Computed values

α-cristobalite SiO2(101) with 4.9 single silanols per nm², surface O atom (bonded to H and Si, and to Si of the adsorbate; donating an H bond to O; level with the adsorbate-free surface's top heavy atom) beside intact adsorbed SiF2, coverage 0.61 per nm² by r2SCAN on r2SCAN+rVV10 geometries (remark: at best metastable, as a reacted form is lower) -> atoms-in-molecules (AIM) charge on O in the ground state -1.52 e, O Bader charge (core-hole state, incl. hole charge) -0.93 e